Computed values

In<sub>5</sub>N<sub>2</sub>P<sub>3</sub> [Cm, #8], neutral V<sub>P</sub> (site 3 of 3), 30-atom cell by DFT-HSE06 -> theoretical largest gap near E<sub>F</sub> 0.759 eV, theoretical HOMO-LUMO gap 0.000 eV
TiFeP [P-62m, #189], S<sub>P</sub> (next to 3 Fe and 6 Ti), 1 in 9 by DFT (LDA) (remark: doubtful: it includes the strain energy of another functional's geometry) -> substitution energy E<sub>sub</sub> 0.13 eV
TaCo<sub>2</sub>B<sub>4</sub> [Immm, #71], neutral V<sub>Ta</sub>, 35-atom cell by DFT-PBEsol -> D(E) averaged from about 0.4 eV below to about 0.4 eV above E<sub>F</sub> 0.472 states/eV per atom
H<sub>8</sub>CdCuO<sub>4</sub>Cl<sub>4</sub> [P-1, #2], F<sub>Cl</sub> (2-fold site), 1 in 12 by DFT-PBEsol -> substitution energy E<sub>sub</sub> -1.33 eV